Computed values

Within HSE06 on r2SCAN geometries, an O atom (neighbours Ga at 1.80 Å (which has 3 O), Ga at 1.96 Å (4 O), Zn at 2.13 Å (5 O); 2.98 Å from the defect) at an O vacancy holding one H (charge -1; as H on metal; the missing O was bonded to 2 In, 1 Ga and 1 Zn; nearest metals Zn at 1.9 Å, Ga at 2.0 Å, In at 2.6 Å, In at 2.8 Å and Ga at 3.2 Å) in reduced-density amorphous InGaZnO4 (ρ = 5.53 g cm⁻³) (remark: such values missed their lab check; a learned potential made the glass; metals trap two of the electrons, and in HSE06 such forms are almost never as stable as charge +1) is found to have a quadrupole coupling C_Q of ¹⁷O of 4.76 MHz and a field-gradient asymmetry η of 0.83.
An O atom (bonded to 4 In at 2.08 to 2.47 Å) in amorphous mixed oxide of indium, gallium and zinc in the atomic proportions 2:1:1 (pristine, quenched model 1) was studied in r2SCAN (remark: such values missed their lab check; a learned potential made the glass), where its quadrupole coupling C_Q of ¹⁷O equals 2.88 MHz and its field-gradient asymmetry η equals 0.25.
An O atom (of a hydroxyl; neighbours Zn at 1.96 Å (which has 3 O), In at 2.08 Å (6 O); H at 0.970 Å; 0.97 Å from the defect) at an O vacancy holding two H (charge +2; as one H on metal and a hydroxyl; the missing O was bonded to 3 In and 1 Zn; nearest metals In at 2.0 Å, Zn at 2.1 Å, In at 2.3 Å, In at 2.7 Å and Ga at 3.1 Å) in amorphous mixed oxide of indium, gallium and zinc in the atomic proportions 4:2:3 was studied in r2SCAN (remark: such values missed their lab check; a learned potential made the glass), where its quadrupole coupling C_Q of ¹⁷O equals -6.63 MHz and its field-gradient asymmetry η equals 0.63.
Within r2SCAN, an O atom (bonded to 2 In, 1 Ga and 1 Zn; 3.67 Å from the defect) at interstitial H (charge +1; as a hydroxyl; nearest metals In at 2.3 Å, Ga at 2.6 Å, In at 2.6 Å, In at 2.7 Å and Ga at 2.9 Å) in amorphous mixed oxide of indium, gallium and zinc in the atomic proportions 2:2:1 (remark: such values missed their lab check; a learned potential made the glass) is found to have a quadrupole coupling C_Q of ¹⁷O of -1.43 MHz and a field-gradient asymmetry η of 0.64.
An O atom (bonded to 4 In; 2.94 Å from the defect) at interstitial H (charge -1; as H on metal; nearest metals In at 1.8 Å, In at 1.9 Å, In at 3.2 Å, In at 3.3 Å and In at 3.4 Å) in In2O3 with an amorphous structure was studied in HSE06 on r2SCAN geometries (remark: such values missed their lab check; a learned potential made the glass; usually not the lowest form at this charge; includes a lasting rearrangement of the glass), where its quadrupole coupling C_Q of ¹⁷O equals -1.15 MHz.